With PBEsol, we obtain for hafnium zirconate(110) surface (I4_1/a, no. 88) (7.1 Å thick film) an ionization potential of 5.85 eV.
Calculations on MnP-type ruthenium monophosphide with r2SCAN (remark: doubtful: it includes the strain energy of another functional's geometry) yield a formation enthalpy of -0.61 eV/atom.
With PBEsol, we obtain for a neutral molybdenum-site vacancy in Mo2CrN3 (P-6m2, no. 187) (calculated in a cell of 24 atoms) a density of states N(E) averaged over approximately E_F ± 0.4 eV of 0.583 states/eV per atom.
With PBEsol, we obtain for caesium hexachlorogermanate(111) surface (Fm-3m, no. 225) (17.7 Å thick film) a calculated E_g of 2.23 eV.